Computed values

With r2SCAN, we obtain for FeNi5 (P-62m) a magnetization M of 1.05 μB per atom.
With HSE06, we obtain for MnGa4 (Im-3m) (remark: not the ground state) a magnetization M of 0.17 μB per atom.